Computed values

Task: estimate the r2SCAN+rVV10 result for the 237Np Mössbauer spectrum of Np₂InK₃S₆ (C2/m).
Answer: isomer shift against NpAl2 (Np) 20 mm/s

Q: What does r2SCAN+rVV10 give for the 237Np Mössbauer spectrum of BaCuNpSe3 (P21/m)?
A: The isomer shift against NpAl2 (Np) is 24 mm/s.

Task: estimate the r²SCAN result for the 237Np Mössbauer spectrum of C15 Ru₂Np.
Answer: isomer shift against NpAl2 (Np) -14 mm/s and quadrupole coupling (Np) 0.00 mm/s

Task: estimate the r²SCAN result for the 237Np Mössbauer spectrum of Np₃Ba₄KO₁₂ (R3̄).
Answer: isomer shift against NpAl2 (Np) -36 mm/s

Task: estimate the r²SCAN result for the 237Np Mössbauer spectrum of KFeNpN3 (P-1).
Answer: isomer shift against NpAl2 (Np) -24 mm/s

Task: estimate the r2SCAN+rVV10 result for the 237Np Mössbauer spectrum of Ba2NiNpS5 (Cmc21).
Answer: isomer shift against NpAl2 (Np) -2 mm/s

Q: What does r²SCAN give for the 237Np Mössbauer spectrum of NaCaNpBr6 (P-31c)?
A: The isomer shift against NpAl2 (Np) is 29 mm/s.

Task: estimate the r²SCAN result for the 237Np Mössbauer spectrum of Rb4NpF10 (I4/m).
Answer: isomer shift against NpAl2 (Np) -51 mm/s

Q: What does r²SCAN give for the 237Np Mössbauer spectrum of NpNa₅O₄ (C2/m)?
A: The isomer shift against NpAl2 (Np) is -8 mm/s.

Task: estimate the r2SCAN+rVV10 result for the 237Np Mössbauer spectrum of NpRbCl₂F₆ (Immm).
Answer: isomer shift against NpAl2 (Np) -39 mm/s

Task: estimate the r²SCAN result for the 237Np Mössbauer spectrum of NpNa₃F₈ (I4/mmm).
Answer: isomer shift against NpAl2 (Np) -36 mm/s

Task: estimate the r²SCAN result for the 237Np Mössbauer spectrum of VNpF₆ (Fm3̄m).
Answer: isomer shift against NpAl2 (Np) 2 mm/s and quadrupole coupling (Np) 0.00 mm/s

Task: estimate the r²SCAN result for the 237Np Mössbauer spectrum of NpInLi₂O₆ (R3).
Answer: isomer shift against NpAl2 (Np) -83 mm/s, quadrupole coupling (Np) -11.12 mm/s, field gradient Vzz (Np) -5.68 ×10²¹ V/m² and field gradient's asymmetry (Np) 0.00

Task: estimate the r²SCAN result for the 237Np Mössbauer spectrum of TlGa2NpBr6 (P21/c).
Answer: isomer shift against NpAl2 (Np) 29 mm/s

Q: What does r2SCAN+rVV10 give for the 237Np Mössbauer spectrum of NpPaSr₂S₆ (P2₁/c)?
A: The isomer shift against NpAl2 (Np) is 19 mm/s.

Task: estimate the r2SCAN+rVV10 result for the 237Np Mössbauer spectrum of NpZnCsTe₃ (Cmcm).
Answer: isomer shift against NpAl2 (Np) 24 mm/s

Q: What does r2SCAN+rVV10 give for the 237Np Mössbauer spectrum of neptunium pentafluoride (NpF₅) (I4/m)?
A: The isomer shift against NpAl2 (Np) is -36 mm/s.

Q: What does r²SCAN give for the 237Np Mössbauer spectrum of OsNpPN (P4/nmm)?
A: The isomer shift against NpAl2 (Np) is -6 mm/s.

Task: estimate the r2SCAN+rVV10 result for the 237Np Mössbauer spectrum of NpSr₂Te₄ (Pbam).
Answer: isomer shift against NpAl2 (Np) 5 mm/s

Q: What does r²SCAN give for the 237Np Mössbauer spectrum of NpTaO4 (P2/c)?
A: The isomer shift against NpAl2 (Np) is 29 mm/s.

Task: estimate the r2SCAN+rVV10 result for the 237Np Mössbauer spectrum of NpBa₂Cs₃S₆ (C2/m).
Answer: isomer shift against NpAl2 (Np) -19 mm/s

Q: What does r2SCAN+rVV10 give for the 237Np Mössbauer spectrum of Rb3Bi2NpSe6 (C2/m)?
A: The isomer shift against NpAl2 (Np) is 23 mm/s.

Q: What does r²SCAN give for the 237Np Mössbauer spectrum of PuNpLi₂F₈ (I4̄)?
A: The isomer shift against NpAl2 (Np) is 37 mm/s.

Q: What does r2SCAN+rVV10 give for the 237Np Mössbauer spectrum of NpHgGeI₆ (P312)?
A: The isomer shift against NpAl2 (Np) is 5 mm/s.

Task: estimate the r²SCAN result for the 237Np Mössbauer spectrum of NpCa₂K₂O₆ (C2/m).
Answer: isomer shift against NpAl2 (Np) -61 mm/s

Task: estimate the r²SCAN result for the 237Np Mössbauer spectrum of NpSc₂AuO₈ (C2/m).
Answer: isomer shift against NpAl2 (Np) -81 mm/s

Q: What does r2SCAN+rVV10 give for the 237Np Mössbauer spectrum of NpAg₂Rb₂Te₄ (C2/m)?
A: The isomer shift against NpAl2 (Np) is 8 mm/s.

Q: What does r2SCAN+rVV10 give for the 237Np Mössbauer spectrum of K3Tm3NpS8 (R-3m)?
A: The isomer shift against NpAl2 (Np) is -5 mm/s.

Q: What does r²SCAN give for the 237Np Mössbauer spectrum of NpPaK₂O₆ (Fm3̄m)?
A: The isomer shift against NpAl2 (Np) is -38 mm/s.

Task: estimate the r2SCAN+rVV10 result for the 237Np Mössbauer spectrum of NpPb₃Na₂Se₆ (C2/m).
Answer: isomer shift against NpAl2 (Np) 0.00 mm/s

Task: estimate the r²SCAN result for the 237Np Mössbauer spectrum of NpIn₂Br₆ (P2₁/c).
Answer: isomer shift against NpAl2 (Np) -2 mm/s

Q: What does r²SCAN give for the 237Np Mössbauer spectrum of TlNpSnBr6 (P-31c)?
A: The isomer shift against NpAl2 (Np) is 29 mm/s.